Calculated properties

hydroxylated hexagonal La2O3(0001) (10.0 OH/nm²), surface O atom (bonded to 2 H and 2 La; donating an H bond to F, donating an H bond to O; 0.2 Å above the adsorbate-free surface's top heavy atom) beside the adsorbed product of the step O-H* + WF6 → O-WF5* + HF, at a coverage of 0.83/nm²
functional: r2SCAN+rVV10
remark: one of several forms of this termination; the surface is metastable, as it has a lower form; the product may have lower forms
shortest O–H bond length: 0.99 Å
d_max(O–H): 1.00 Å
shortest O–La bond length: 2.58 Å
d_max(O–La): 2.72 Å
H···O distance of the donated hydrogen bond: 1.62 Å
H···F distance of the donated hydrogen bond: 1.58 Å